{"formula": "Ta4W", "sg": "No. 166", "xc": "GGA-PBEsol", "V/N [Å^3/atom]": 17.2}
{"formula": "Li2TlAsI6", "sg": "No. 148", "case": "under uniaxial strain of -1% in the [0001] direction", "xc": "r²SCAN", "V/N [Å^3/atom]": 37.8}